formula  system  theory  remark  mean ICOHP of the intact back bonds to In before the modification (surface O bonded to 1 H of the added atoms) [eV]  mean ICOHP of the intact back bonds to In after the modification (surface O bonded to 1 H of the added atoms) [eV]
initially clean bixbyite In<sub>2</sub>O<sub>3</sub>(111) after adsorption of 0.6 HF/nm²  1.78 nm² cell  r2SCAN+rVV10  from a provisional projection  -4.13  -2.58